Computed values

orthorhombic Pca2₁ HfO2, (111) film at -1% biaxial strain | r2SCAN+rVV10 | volume per cation site 32.71 Å³ | mean polar displacement of the anions from their fluorite sites 0.294 Å | mean in-plane stress (positive if tensile) -4.3 GPa
the reaction Ti(CH3CH(CH3)O)3(NH2)* → Ti(CH3CH(CH3)OH)(CH3CH(CH3)O)2(NH)* on N/Ti-terminated TiN(100) | RPBE//rev-vdW-DF2 (remark: this method puts whole depositions too far uphill) | reaction energy (each species adsorbed separately) 1.44 eV
[Sn(C2H4NO2)(OH)3(H2O)](aq), distorted octahedral, singlet, ligand bound by 1 amine N and 1 carboxyl O; ligand, in any protonation state: glycinate | ωB97M-V/SMD//B3LYP-D4 with no outer waters | intrinsic atomic orbital charge on Sn 1.94 e | intrinsic atomic orbital charge on the glycinate ligand -0.41 e | mean intrinsic atomic orbital charge per hydroxide ligand -0.57 e | intrinsic atomic orbital charge on the water ligand 0.17 e | intrinsic atomic orbital charge on the most positive H 0.441 e
MoCl5 adsorbed on CH3-precovered Mo(110) with 7.1 CH3 per nm², 1.12 nm² cell | RPBE//rev-vdW-DF2 (remark: the same calculation in rev-vdW-DF2 missed its lab check on clean surfaces; the layer rearranges into a higher form than its reference, and a lower one may exist; an adsorbed state may be short-lived; it may split as it lands) | change in adsorption energy from the clean surface (positive if weaker) 5.33 eV